Simulation summary

| crystal | symmetry | theory | second-order elastic constant C13 [GPa] | second-order elastic constant C33 [GPa] | second-order elastic constant C44 [GPa] | Poisson's ratio (Hill) | polycrystalline longitudinal elastic wave velocity v_l [km s⁻¹] | isotropic aggregate V_S [km s⁻¹] |
|---|---|---|---|---|---|---|---|---|
| ZnHgCdS3 | P3m1 | PBE | 37.69 | 104.7 | 17.40 | 0.342 | 3.914 | 1.917 |
| HgBeS2 | R3m | PBE | 45.41 | 158.3 | 28.81 | 0.311 | 4.187 | 2.193 |